[RPBE//rev-vdW-DF2] elementary step *CH2CHCH → *CHCHCH + *H on the Ni/Si-terminated (010) facet of NiSi in the cell setting with b < a < c (remark: not checked against measurements): reaction energy (each species adsorbed separately) = 0.14 eV
[ωB97M-V/SMD//B3LYP-D4] aqueous cleavage of the Si-O bond of Si(OH)3-OAs(OH)2 (a cluster model of arsenic-doped oxide) by HO2⁻ (keeping its O-O bond), associative pathway, 3 additional explicit waters, etchant concentration 1 mol/L (remark: this method missed its lab check): Gibbs energy barrier at 25 °C (largest rise from the reactants or any minimum reached first) = 39.3 kJ/mol, log10 of the Eyring rate per bond in s⁻¹ (25 °C, 1 mol/L of etchant) = 5.9, log10 of the second-order Eyring rate constant per bond in L mol⁻¹ s⁻¹ (25 °C, dilute limit) = 8.0
[r2SCAN+rVV10] zinc-doped ZrO2 in the polar Pca2_1 phase, Zn on 3.12% of cation sites with compensating V_O on 1.56% of O sites, (111) film, 0% biaxial strain, Zr31ZnO63 SQS cell, homogeneous polarization switching via Pbcm with O crossing the cation planes (remark: not checked against measurements): switching barrier = 125.7 meV per formula unit, energy of the reversed state relative to the start, with the dopants left in place = 0.0 meV per formula unit, spontaneous polarization (half the charge switched along c) = 66.0 μC/cm², spontaneous polarization (normal to the film) = 38.5 μC/cm²
[B3LYP-D4/C-PCM with no outer waters] aqueous [MoO2(C4H4O5)(OH)(H2O)]⁻, distorted octahedral, singlet, ligand bound by 1 alcohol O and 1 carboxyl O, protonated at carboxyl O; ligand, in any protonation state: L-malate: O-H bond length of the most positive H = 0.977 Å, zero-point energy = 348.1 kJ/mol, coordination number of Mo = 6
[HSE06 ΔSCF] SiO2 on Si(110), Si atom (bonded to 2 O at 1.61 to 1.62 Å and 2 Si at 2.30 to 2.33 Å; bonded to the added O; 1.1 Å into the Si from the interface) at interstitial O (charge 0; 0.7 Å into the Si from the interface) in a stack (remark: atoms' shifts narrowly missed their lab check; one small model of the interface; the frozen core made Si's shifts 12% too large in test molecules): core-level Si 2p binding-energy shift (relative to the same atom without the defect) = 0.46 eV
[rev-vdW-DF2] bare rutile TiO2(110), ordered monolayer of the phosphonic acid C4H11O3P (R-PO(OH)2 → RPO3H* + H*, R = butyl, H* on a surface anion), 2.61 molecules per nm², 1 per cell (remark: sensitive to the slab's thickness): number of gauche bonds in the tails = 0 per cell, mean number of bonds to the surface = 2 per molecule, mean bond length from the molecule's O to the surface's Ti = 2.04 Å
[binary-encounter-Bethe (BEB) theory on G0W0 levels//ωB97X-D3(BJ)] gaseous VO(OiPr)2, name: diisopropoxooxovanadium (remark: not checked against measurements): electron-impact ionization rate coefficient (Maxwellian electrons, kT = 2 eV) = 4.3e-16 m³/s, electron-impact ionization rate coefficient (Maxwellian electrons, kT = 3 eV) = 4e-15 m³/s, electron-impact ionization rate coefficient (Maxwellian electrons, kT = 5 eV) = 2.9e-14 m³/s, electron-impact ionization rate coefficient (Maxwellian electrons, kT = 10 eV) = 1.6e-13 m³/s
[r2SCAN+rVV10] As2Se3 (arsenic(III) selenide) in C2/m, substitutional silver on the arsenic site (Ag_As), Wyckoff position 4i, 6-fold coordinated by Se, average bond length 2.68 Å (remark: the spin is unsure): unpaired electrons (charge -1) = 1, unpaired electrons (charge -2) = 0.0, unpaired electrons (charge -4) = 0.0, local moment on the Ag atom (charge -1, in its PAW sphere) = 0.15 μB
[r2SCAN-D4/SMD//B3LYP-D4 with no outer waters] aqueous conversion of [VO(C6H6O7)(OH)(H2O)] (distorted octahedral, singlet, ligand bound by 1 alcohol O and 2 carboxyl O, protonated at carboxyl O ×2) to [VO(C6H7O7)(OH)2] (octahedral, singlet, ligand bound by 1 alcohol OH and 2 carboxyl O, protonated at carboxyl O ×2 and coordinated alcohol O), balanced by liquid water; ligand, in any protonation state: citrate (remark: not checked against measurements): standard Gibbs energy change at 25 °C = 12.9 kJ/mol
[HSE06 ΔSCF] a-Al2O3/a-InGaZn4O7 stack, O atom (bonded to 1 H at 0.97 Å, 2 Zn at 1.99 to 2.05 Å and 1 In at 2.22 Å; bonded to the added H; 6.7 Å into the amorphous InGaZn4O7 from the other interface) at interstitial H (charge +1; 6.9 Å into the amorphous InGaZn4O7 from the interface) in a stack (remark: atoms' shifts narrowly missed their lab check; one small model of the interface; atoms move off their sites): core-level O 1s binding-energy shift (relative to the same atom without the defect) = 1.99 eV
[BEEF-vdW on rev-vdW-DF2 geometries] 4H-SiC(0001) surface with 1 ML OH (one per outermost Si atom), ordered monolayer of the aminosilane C6H17NSi (O-H* + R-SiMe2(NMe2) → O-SiMe2R* + HNMe2, R = ethyl), 2.44 molecules/nm², 1 per cell (remark: this kind of calculation missed its lab check; on the hexagonally stacked one of this polytype's two terraces; such changes were mostly too negative; the uncoated slab has two close forms, which differ in work function): change in work function on coating (the step in the vacuum level, with no band bending) = -0.16 eV
[LAK on r2SCAN geometries] amorphous 1:4:1 indium-gallium-zinc oxide, O atom (bonded to 1 Ga and 2 Zn; to 2 Ga and 2 Zn without the defect; 3.01 Å from the defect) at an O vacancy holding two H (charge 0; as two H on metals; the missing O was bonded to 1 In, 1 Ga and 2 Zn; nearest metals Zn at 1.9 Å, Zn at 2.0 Å, In at 2.2 Å, Ga at 2.3 Å and Ga at 3.6 Å) (remark: such values missed their lab check; a learned potential made the glass; includes a lasting rearrangement of the glass): quadrupole coupling C_Q of ¹⁷O = -2.14 MHz